Computed values

Crystal	System	Method	Remark	Ground-state Bader charge of Zr [e]	Atoms-in-molecules (AIM) charge on Zr with the core vacancy present and its charge counted [e]	max–min spread in initial-state Zr 3d5/2 chemical shifts among like atoms [eV]
monoclinic ZrO2(-111) hydroxylated to 4.5 bridged OH groups/nm²	surface Zr atom (bonded to 6 O, and to N of the adsorbate; 1.5 Å below the adsorbate-free surface's top heavy atom; one of 2 alike) beside the adsorbed product of the step O-H* + Zr(NMe2)4 → O-Zr(NMe2)3* + HNMe2, coverage = 0.75/nm2	r2SCAN on r2SCAN+rVV10 geometries	the product may have lower forms	2.65	2.68	0.24